Formula & Method & Remark & Result \\
\hline
amorphous Ge38S38Te24 & r2SCAN+rVV10 & a learned potential made the glass; this method failed its lab check; its conductivities tend to be low & thermal conductivity at 600 K from Allen-Feldman theory 0.170 W m⁻¹ K⁻¹ \\
glassy Hf0.31Zr0.29La0.21Nb0.19O1.99 & r2SCAN+rVV10 & a learned potential made the glass; this method failed its lab check; its conductivities tend to be low & thermal conductivity at 600 K from Allen-Feldman theory 0.951 W m⁻¹ K⁻¹ \\
glassy As7Ge7S43Te43 & r2SCAN+rVV10 & a learned potential made the glass; this method failed its lab check; its conductivities tend to be low & thermal conductivity at 100 K from Allen-Feldman theory 0.128 W m⁻¹ K⁻¹; thermal conductivity at 150 K from Allen-Feldman theory 0.135 W m⁻¹ K⁻¹; thermal conductivity at 200 K from Allen-Feldman theory 0.137 W m⁻¹ K⁻¹; thermal conductivity at 250 K from Allen-Feldman theory 0.139 W m⁻¹ K⁻¹; thermal conductivity at 400 K from Allen-Feldman theory 0.141 W m⁻¹ K⁻¹; thermal conductivity at 500 K from Allen-Feldman theory 0.141 W m⁻¹ K⁻¹ \\
glassy Al0.72Si0.28O1.64 & r2SCAN+rVV10 & a learned potential made the glass; this method failed its lab check; its conductivities tend to be low & thermal conductivity at 600 K from Allen-Feldman theory 1.58 W m⁻¹ K⁻¹ \\
glassy La0.5Al0.4Hf0.1OxNy (N/(N+O) = 0.31) & r2SCAN+rVV10 & a learned potential made the glass; this method failed its lab check; its conductivities tend to be low & thermal conductivity at 600 K from Allen-Feldman theory 0.855 W m⁻¹ K⁻¹ \\
glassy As32Ge38S30 & r2SCAN+rVV10 & a learned potential made the glass; this method failed its lab check; its conductivities tend to be low & thermal conductivity at 600 K from Allen-Feldman theory 0.241 W m⁻¹ K⁻¹ \\
glassy Al0.55Hf0.45OxNy (N/(N+O) = 0.46) & r2SCAN+rVV10 & a learned potential made the glass; this method failed its lab check; its conductivities tend to be low & thermal conductivity at 600 K from Allen-Feldman theory 1.03 W m⁻¹ K⁻¹ \\
glassy Hf0.79Zr0.15Ba0.06O1.94 & r2SCAN+rVV10 & a learned potential made the glass; this method failed its lab check; its conductivities tend to be low & thermal conductivity at 100 K from Allen-Feldman theory 0.401 W m⁻¹ K⁻¹; thermal conductivity at 150 K from Allen-Feldman theory 0.552 W m⁻¹ K⁻¹; thermal conductivity at 200 K from Allen-Feldman theory 0.668 W m⁻¹ K⁻¹; thermal conductivity at 250 K from Allen-Feldman theory 0.753 W m⁻¹ K⁻¹; thermal conductivity at 400 K from Allen-Feldman theory 0.889 W m⁻¹ K⁻¹; thermal conductivity at 500 K from Allen-Feldman theory 0.931 W m⁻¹ K⁻¹ \\
glassy Si0.4Y0.32Al0.28OxNy (N/(N+O) = 0.13) & r2SCAN+rVV10 & a learned potential made the glass; this method failed its lab check; its conductivities tend to be low & thermal conductivity at 600 K from Allen-Feldman theory 1.04 W m⁻¹ K⁻¹ \\
glassy Zr0.39Ti0.35Si0.26O2 & r2SCAN+rVV10 & a learned potential made the glass; this method failed its lab check; its conductivities tend to be low & thermal conductivity at 100 K from Allen-Feldman theory 0.451 W m⁻¹ K⁻¹; thermal conductivity at 150 K from Allen-Feldman theory 0.637 W m⁻¹ K⁻¹; thermal conductivity at 200 K from Allen-Feldman theory 0.772 W m⁻¹ K⁻¹; thermal conductivity at 250 K from Allen-Feldman theory 0.869 W m⁻¹ K⁻¹; thermal conductivity at 400 K from Allen-Feldman theory 1.03 W m⁻¹ K⁻¹; thermal conductivity at 500 K from Allen-Feldman theory 1.09 W m⁻¹ K⁻¹ \\
amorphous Ta40Si39Hf21 oxide & r2SCAN+rVV10 & a learned potential made the glass; this method failed its lab check; its conductivities tend to be low & thermal conductivity at 100 K from Allen-Feldman theory 0.325 W m⁻¹ K⁻¹; thermal conductivity at 150 K from Allen-Feldman theory 0.428 W m⁻¹ K⁻¹; thermal conductivity at 200 K from Allen-Feldman theory 0.502 W m⁻¹ K⁻¹; thermal conductivity at 250 K from Allen-Feldman theory 0.557 W m⁻¹ K⁻¹; thermal conductivity at 400 K from Allen-Feldman theory 0.659 W m⁻¹ K⁻¹; thermal conductivity at 500 K from Allen-Feldman theory 0.696 W m⁻¹ K⁻¹ \\
glassy As19Ge26Sn5Te50 & r2SCAN+rVV10 & a learned potential made the glass; this method failed its lab check; its conductivities tend to be low & thermal conductivity at 100 K from Allen-Feldman theory 0.128 W m⁻¹ K⁻¹; thermal conductivity at 150 K from Allen-Feldman theory 0.133 W m⁻¹ K⁻¹; thermal conductivity at 200 K from Allen-Feldman theory 0.135 W m⁻¹ K⁻¹; thermal conductivity at 250 K from Allen-Feldman theory 0.136 W m⁻¹ K⁻¹; thermal conductivity at 400 K from Allen-Feldman theory 0.138 W m⁻¹ K⁻¹; thermal conductivity at 500 K from Allen-Feldman theory 0.138 W m⁻¹ K⁻¹ \\
glassy S7Sn8Te85 & r2SCAN+rVV10 & a learned potential made the glass; this method failed its lab check; its conductivities tend to be low & thermal conductivity at 600 K from Allen-Feldman theory 0.148 W m⁻¹ K⁻¹ \\
amorphous Sn54Zn46 oxide & r2SCAN+rVV10 & a learned potential made the glass; this method failed its lab check; its conductivities tend to be low & thermal conductivity at 600 K from Allen-Feldman theory 0.940 W m⁻¹ K⁻¹ \\
glassy P5Se43Te52 & r2SCAN+rVV10 & a learned potential made the glass; this method failed its lab check; its conductivities tend to be low & thermal conductivity at 600 K from Allen-Feldman theory 0.138 W m⁻¹ K⁻¹ \\
glassy Ge35Sb35Se30 & r2SCAN+rVV10 & a learned potential made the glass; this method failed its lab check; its conductivities tend to be low & thermal conductivity at 100 K from Allen-Feldman theory 0.164 W m⁻¹ K⁻¹; thermal conductivity at 150 K from Allen-Feldman theory 0.173 W m⁻¹ K⁻¹; thermal conductivity at 200 K from Allen-Feldman theory 0.176 W m⁻¹ K⁻¹; thermal conductivity at 250 K from Allen-Feldman theory 0.178 W m⁻¹ K⁻¹; thermal conductivity at 400 K from Allen-Feldman theory 0.180 W m⁻¹ K⁻¹; thermal conductivity at 500 K from Allen-Feldman theory 0.181 W m⁻¹ K⁻¹ \\
glassy Ge16Se21Te63 & r2SCAN+rVV10 & a learned potential made the glass; this method failed its lab check; its conductivities tend to be low & thermal conductivity at 100 K from Allen-Feldman theory 0.117 W m⁻¹ K⁻¹; thermal conductivity at 150 K from Allen-Feldman theory 0.121 W m⁻¹ K⁻¹; thermal conductivity at 200 K from Allen-Feldman theory 0.122 W m⁻¹ K⁻¹; thermal conductivity at 250 K from Allen-Feldman theory 0.123 W m⁻¹ K⁻¹; thermal conductivity at 400 K from Allen-Feldman theory 0.124 W m⁻¹ K⁻¹; thermal conductivity at 500 K from Allen-Feldman theory 0.124 W m⁻¹ K⁻¹ \\
amorphous Ti92Nb8 oxide & r2SCAN+rVV10 & a learned potential made the glass; this method failed its lab check; its conductivities tend to be low & thermal conductivity at 600 K from Allen-Feldman theory 1.43 W m⁻¹ K⁻¹ \\
glassy Al0.44Nb0.29Hf0.27O1.925 & r2SCAN+rVV10 & a learned potential made the glass; this method failed its lab check; its conductivities tend to be low & thermal conductivity at 100 K from Allen-Feldman theory 0.386 W m⁻¹ K⁻¹; thermal conductivity at 150 K from Allen-Feldman theory 0.563 W m⁻¹ K⁻¹; thermal conductivity at 200 K from Allen-Feldman theory 0.700 W m⁻¹ K⁻¹; thermal conductivity at 250 K from Allen-Feldman theory 0.803 W m⁻¹ K⁻¹; thermal conductivity at 400 K from Allen-Feldman theory 0.979 W m⁻¹ K⁻¹; thermal conductivity at 500 K from Allen-Feldman theory 1.04 W m⁻¹ K⁻¹ \\
glassy As29Sb20Te51 & r2SCAN+rVV10 & a learned potential made the glass; this method failed its lab check; its conductivities tend to be low & thermal conductivity at 600 K from Allen-Feldman theory 0.140 W m⁻¹ K⁻¹ \\
glassy Zr0.9La0.1O1.95 & r2SCAN+rVV10 & a learned potential made the glass; this method failed its lab check; its conductivities tend to be low & thermal conductivity at 100 K from Allen-Feldman theory 0.487 W m⁻¹ K⁻¹; thermal conductivity at 150 K from Allen-Feldman theory 0.697 W m⁻¹ K⁻¹; thermal conductivity at 200 K from Allen-Feldman theory 0.844 W m⁻¹ K⁻¹; thermal conductivity at 250 K from Allen-Feldman theory 0.946 W m⁻¹ K⁻¹; thermal conductivity at 400 K from Allen-Feldman theory 1.10 W m⁻¹ K⁻¹; thermal conductivity at 500 K from Allen-Feldman theory 1.15 W m⁻¹ K⁻¹ \\
glassy As6Ga20Ge25Se49 & r2SCAN+rVV10 & a learned potential made the glass; this method failed its lab check; its conductivities tend to be low & thermal conductivity at 100 K from Allen-Feldman theory 0.191 W m⁻¹ K⁻¹; thermal conductivity at 150 K from Allen-Feldman theory 0.208 W m⁻¹ K⁻¹; thermal conductivity at 200 K from Allen-Feldman theory 0.216 W m⁻¹ K⁻¹; thermal conductivity at 250 K from Allen-Feldman theory 0.220 W m⁻¹ K⁻¹; thermal conductivity at 400 K from Allen-Feldman theory 0.224 W m⁻¹ K⁻¹; thermal conductivity at 500 K from Allen-Feldman theory 0.225 W m⁻¹ K⁻¹ \\
glassy Al0.78Ta0.14Zr0.08O1.68 & r2SCAN+rVV10 & a learned potential made the glass; this method failed its lab check; its conductivities tend to be low & thermal conductivity at 100 K from Allen-Feldman theory 0.449 W m⁻¹ K⁻¹; thermal conductivity at 150 K from Allen-Feldman theory 0.703 W m⁻¹ K⁻¹; thermal conductivity at 200 K from Allen-Feldman theory 0.901 W m⁻¹ K⁻¹; thermal conductivity at 250 K from Allen-Feldman theory 1.05 W m⁻¹ K⁻¹; thermal conductivity at 400 K from Allen-Feldman theory 1.30 W m⁻¹ K⁻¹; thermal conductivity at 500 K from Allen-Feldman theory 1.38 W m⁻¹ K⁻¹ \\
an amorphous solid of 59.2% SiO2, 40.8% CaO by moles & r2SCAN+rVV10 & a learned potential made the glass; this method failed its lab check; its conductivities tend to be low & thermal conductivity at 600 K from Allen-Feldman theory 0.968 W m⁻¹ K⁻¹ \\